- hexagonal ZnO(0001)B deposited on cubic Si(111), fit 3: r2SCAN+rVV10 with HSE06 band edges valence offset (film less substrate) -2.24 eV, conduction offset (film less substrate) -0.831 eV [observed: the interface of ZnO with Si: valence band offset 3.37 eV (Si's edge is the higher, film, B-doped hydrogenated microcrystalline Si on Al-doped ZnO, corrected for band bending, hard X-ray photoelectron spectroscopy)]